{"formula": "Ga7Al", "sg": "Fm-3m", "xc": "LAK", "density of states within about 0.2 eV of the Fermi level [states/eV per atom]": 0.380}
{"formula": "MgHfZnGa", "sg": "Pmmm", "xc": "SCAN+rVV10", "density of states within about 0.2 eV of the Fermi level [states/eV per atom]": 0.322, "mean Fermi velocity [10⁵ m/s]": 6.699}
{"formula": "ScPd₂Cu", "sg": "P4/mmm", "xc": "rVV10", "density of states within about 0.2 eV of the Fermi level [states/eV per atom]": 0.403, "mean Fermi velocity [10⁵ m/s]": 2.549}
{"formula": "ZnIr₂Ga", "sg": "Fm3̄m", "xc": "AM05", "density of states within about 0.2 eV of the Fermi level [states/eV per atom]": 0.234, "mean Fermi velocity [10⁵ m/s]": 9.967}
{"formula": "Cr3N2", "sg": "R-3m", "case": "-2.4% uniaxial strain along [1-100]", "xc": "DFT-LDA", "density of states within about 0.2 eV of the Fermi level [states/eV per atom]": 0.760, "energy relative to the unstrained cell [meV/atom]": 8.295, "uniaxial stress, positive in tension [GPa]": -13.61}
{"formula": "La₂Pd₂GeAs", "sg": "P6̄m2", "case": "under 4 GPa", "xc": "DFT (PBEsol)", "density of states within about 0.2 eV of the Fermi level [states/eV per atom]": 0.591}
{"formula": "MoSi2-type Ti₂Pd", "case": "under biaxial strain of -0.75% in the (110) plane", "xc": "r2SCAN+rVV10", "density of states within about 0.2 eV of the Fermi level [states/eV per atom]": 0.566, "mean Fermi velocity [10⁵ m/s]": 4.552}
{"formula": "Au3Al", "sg": "P63/mmc", "xc": "DFT-LDA", "density of states within about 0.2 eV of the Fermi level [states/eV per atom]": 0.327}
{"formula": "Rh₄NiAu", "sg": "P4/mmm", "xc": "DFT (r2SCAN)", "density of states within about 0.2 eV of the Fermi level [states/eV per atom]": 1.516}
{"formula": "Sr₂AgMg", "sg": "P4/mmm", "xc": "hybrid DFT (HSE06)", "density of states within about 0.2 eV of the Fermi level [states/eV per atom]": 0.715}
{"formula": "Ni3In2Ge", "sg": "P6/mmm", "case": "-2.4% biaxial strain in the (11-20) plane, other dimensions held", "xc": "TM", "density of states within about 0.2 eV of the Fermi level [states/eV per atom]": 0.526}
{"formula": "SrZn₂InGa", "sg": "I4mm", "xc": "r2SCAN-L", "density of states within about 0.2 eV of the Fermi level [states/eV per atom]": 0.343}
{"formula": "Mo₃Sb", "sg": "Pm3̄n", "xc": "r2SCAN+SOC", "density of states within about 0.2 eV of the Fermi level [states/eV per atom]": 0.569}
{"formula": "WTiSi", "sg": "Pmmn", "xc": "DFT (r2SCAN)", "density of states within about 0.2 eV of the Fermi level [states/eV per atom]": 0.492, "Drude plasma energy (mean over directions) [eV]": 3.382, "resistivity times mean free path, ρλ (mean over directions) [10⁻¹⁶ Ω m²]": 16.88}
{"formula": "Zr4InO2Se", "sg": "P-6m2", "xc": "hybrid DFT (HSE06)", "density of states within about 0.2 eV of the Fermi level [states/eV per atom]": 0.525}
{"formula": "L11 PtCu", "sg": "R3̄m", "xc": "rev-vdW-DF2", "density of states within about 0.2 eV of the Fermi level [states/eV per atom]": 0.470, "mean Fermi velocity [10⁵ m/s]": 6.879}
{"formula": "Mn₂FeGe", "sg": "F4̄3m", "xc": "rev-vdW-DF2+SOC", "remark": "doubtful", "density of states within about 0.2 eV of the Fermi level [states/eV per atom]": 0.403, "largest spin moment on one atom [μB]": 2.354, "largest orbital moment on one atom, in size [μB]": 0.011}
{"formula": "epsilon-Ti2N", "sg": "P42/mnm", "xc": "DFT-LDA", "density of states within about 0.2 eV of the Fermi level [states/eV per atom]": 0.475}
{"formula": "Ti3VC2Si2", "sg": "Pm", "xc": "DFT (PBEsol)", "remark": "doubtful: the average over energy may be far from the value at the Fermi level itself, and can even change the other way", "density of states within about 0.2 eV of the Fermi level [states/eV per atom]": 0.539}
{"formula": "V₂Cu₂C", "sg": "R3̄m", "xc": "r2SCAN+D3(BJ)-ATM", "density of states within about 0.2 eV of the Fermi level [states/eV per atom]": 0.738}
{"formula": "NiAuSn", "sg": "I4/mmm", "case": "ε_[100] = +0.75%, uniaxial", "xc": "r2SCAN+rVV10", "density of states within about 0.2 eV of the Fermi level [states/eV per atom]": 0.633, "energy relative to the unstrained cell [meV/atom]": 0.312, "uniaxial stress, positive in tension [GPa]": 0.782}
{"formula": "WP2", "sg": "C2/m", "case": "+5.4% shear strain between [100] and [010]", "xc": "hybrid DFT (HSE06)", "density of states within about 0.2 eV of the Fermi level [states/eV per atom]": 0.183}
{"formula": "MgPtPdGe", "sg": "Pmmm", "xc": "DFT-LDA", "density of states within about 0.2 eV of the Fermi level [states/eV per atom]": 0.458, "mean Fermi velocity [10⁵ m/s]": 6.114}
{"formula": "CaLa2Ga3", "sg": "P4/mmm", "case": "-2.4% uniaxial strain along [001]", "xc": "BEEF-vdW", "density of states within about 0.2 eV of the Fermi level [states/eV per atom]": 0.737, "energy relative to the unstrained cell [meV/atom]": 1.481, "uniaxial stress, positive in tension [GPa]": -0.952}
{"formula": "TiAu₄", "sg": "I4/m", "case": "ε_[100] = -0.75%, uniaxial", "xc": "hybrid DFT (HSE06)", "density of states within about 0.2 eV of the Fermi level [states/eV per atom]": 0.356, "energy relative to the unstrained cell [meV/atom]": 0.297, "uniaxial stress, positive in tension [GPa]": -0.525}
{"formula": "HfNbCN", "sg": "P6̄m2", "xc": "DFT-LDA", "density of states within about 0.2 eV of the Fermi level [states/eV per atom]": 0.169}
{"formula": "MoAl₃", "sg": "P4/mmm", "xc": "r2SCAN+SOC", "remark": "doubtful", "density of states within about 0.2 eV of the Fermi level [states/eV per atom]": 0.490, "mean Fermi velocity [10⁵ m/s]": 5.572}
{"formula": "SrPtGe₃", "sg": "I4mm", "case": "under 5 GPa", "xc": "N12", "density of states within about 0.2 eV of the Fermi level [states/eV per atom]": 0.305}
{"formula": "SrRu₂S₄O₂", "sg": "C2", "case": "under biaxial strain of -2% in the (001) plane", "xc": "DFT (r2SCAN)", "density of states within about 0.2 eV of the Fermi level [states/eV per atom]": 0.538, "energy relative to the unstrained cell [meV/atom]": 8.094, "mean in-plane stress, positive in tension [GPa]": -3.335}
{"formula": "Ti₂AlCu", "sg": "P4/mmm", "case": "keeping the Ti₂AlAg lattice", "xc": "optB86b-vdW+SOC", "density of states within about 0.2 eV of the Fermi level [states/eV per atom]": 1.290, "largest spin moment on one atom [μB]": 0.002}
{"formula": "Cu₂Au", "sg": "Cmcm", "xc": "hybrid DFT (HSE06)", "density of states within about 0.2 eV of the Fermi level [states/eV per atom]": 0.228}
{"formula": "Sc₃GaO", "sg": "Pm3̄m", "xc": "DFT (r2SCAN)", "density of states within about 0.2 eV of the Fermi level [states/eV per atom]": 0.590}